Computed values

Crystal	Symmetry	Case	Functional	Remark	Shear stress [GPa]
URuGa$_{5}$	P4/mmm	strained +3.6% in shear between [110] and [001]	r2SCAN meta-GGA	not the ground state; doubtful	2.728
Sr$_{2}$VGeO$_{6}$	Fm-3m	strained +0.75% in shear between [001] and [110]	r2SCAN meta-GGA	doubtful	0.094
VHf$_{3}$S$_{4}$Te$_{4}$	P3m1	strained +3.6% in shear between [11-20] and [0001]	r2SCAN+rVV10	-	0.226
La2Ir3NiP4	P-4m2	+1.2% shear strain between [110] and [001]	r2SCAN meta-GGA	-	1.069
Cr2Fe5Pd3	P2/m	+3.38% shear strain between [001] and [010]	r2SCAN meta-GGA	-	2.410
Cr	Im-3m	+2.25% shear strain between [001] and [110]	r2SCAN meta-GGA	doubtful	2.069
Sr2InBi5	Cmmm	+6.75% shear strain between [100] and [010]	DFT (PBEsol)	-	1.752
monoclinic WO$_{3}$	P2$_{1}$/c	strained +1.5% in shear between [010] and [001]	DFT (PBEsol)	doubtful: the cells may differ in a second way, such as a distortion that only some of them made, so their differences needn't come from the stated change	0.997
C$_{7}$H$_{13}$ClN$_{2}$O$_{5}$	P2$_{1}$/c	strained +2.4% in shear between [001] and [010]	DFT-LDA	-	0.109
Fe	Fm-3m	strained +3.6% in shear between [001] and [110]	r2SCAN meta-GGA	doubtful	-0.029
Sn$_{5}$C$_{3}$Ge$_{2}$	P3m1	strained +1.12% in shear between [1-100] and [11-20]	DFT (PBEsol)	-	0.542
Ta$_{2}$MoO$_{8}$	Cmm2	strained +4.5% in shear between [010] and [001]	PET-OMat-S (machine-learned potential)	-	2.398